## B19 WIr
HSE12+SOC results
theoretical bandgap energy: 0.00 eV

## RaTe3 (space group P-421m)
HSE06 hybrid DFT results
theoretical bandgap energy: 1.26 eV

## trigonal TiMoSi₃C₅ (space group P3m1), under biaxial strain of +1% in the (0001) plane
HSE06 hybrid DFT results
theoretical bandgap energy: 0.00 eV

## MAX-phase Ti₂AlN, under uniaxial strain of -2% in the [11̄00] direction
HISS results
theoretical bandgap energy: 0.00 eV
lab value: unstrained Ti2AlN (MAX phase, P63/mmc): band gap 0 eV (a metal, no gap)

## trigonal Cd₂Al₂S₂Se₃ (space group P3̄m1)
rVV10 results
theoretical min. direct gap: 0.413 eV

## monoclinic In₂Ga₂S₅Se (space group C2), -4.5% [100] uniaxial strain, lateral dimensions fixed
MACE-MPA-0 (machine-learned potential) results
remark: without LO-TO splitting
highest Γ-point phonon frequency: 349 cm⁻¹

## tetragonal RbKTe (space group P4/nmm)
PET-OMat-S (machine-learned potential) results
second-order elastic constant C44: 5.74 GPa
ν (Hill average): 0.285
polycrystalline longitudinal elastic wave velocity vl: 2.548 km s⁻¹
transverse elastic wave velocity in the polycrystal: 1.397 km s⁻¹
Debye temperature (elastic): 129.6 K

## Ti2AgAl3 (space group Cmmm), +1.5% biaxial strain in the (010) plane
PET-OMat-S (machine-learned potential) results
ΔE vs. the undeformed cell: 4.139 meV per atom
mean in-plane stress σ∥ (positive = tensile): 2.503 GPa